| Formula | Space group | System | Functional | Remark | Result |
|---|---|---|---|---|---|
| SnTiZr2Te8 | P2/m | As on the Te site (next to 1 Sn, 1 Ti and 1 Zr), 1 in 16 | HSE06+D3(BJ) | - | substitution energy E_sub 1.0 eV |
| BeAg2SnTe4 | I-42m | (100) surface, 6.1 Å film | HSE06 | - | calculated lowest direct bandgap 1.335 eV |
| NbK3Se2Te2 (110) | Fmm2 | 12.1 Å film | PET-OMat-S (machine-learned potential) | - | E_surf 0.1 J m⁻² |
| AlRu4Ti5 | P4/mmm | neutral Ti-on-Al antisite defect, 40-atom cell, from the pure elements | r²SCAN | doubtful | energy of formation 0.1 eV |
| ScBi3O6 | P21/c | Hf substituting for Bi (6-fold site), 1 in 12 | PBEsol | - | net spin magnetic moment per cell 1 μ_B; largest local spin magnetic moment μ_spin 0.194 μ_B |
| GaPd6Ba2As (11-20) | R-3m | 9.9 Å film | vdW-DF3-opt2 | - | electron work function 4.2 eV |
| Ag3Pd4Te | I4/mmm | neutral vacancy on the Pd sublattice, 32-atom cell | r²SCAN | - | average outward breathing displacement of the defect's nearest neighbours -0.036 angstrom; maximum displacement of a host atom from its unrelaxed position 0.119 angstrom |
| AlGaSe3 | Cmc21 | free-standing 2D crystal, 1 layer | r2SCAN+D4 | doubtful: it includes the strain energy of another functional's geometry | formation energy per atom -0.8 eV/atom |
| Co3La3Sb | P63/m | Ge on the Sb site, 1 in 4 | r2SCAN+rVV10 | doubtful: the cells may differ in a second way, such as a distortion that only some of them made, so their differences needn't come from the stated change | substitution energy E_sub 0.9 eV |
| Y2HfP3 | I4/mmm | - | HSE03 | - | average DOS within approximately ±0.2 eV of the Fermi level 0.216 states/eV per atom |
| SnNiCuAg (10-10) | R-3m | 3.8 Å film | PBEsol | - | electron work function 4.1 eV |
| In8Se5S3 | Cm | - | r2SCAN+D3(BJ) | - | calculated VBM–CBM gap 0.9 eV |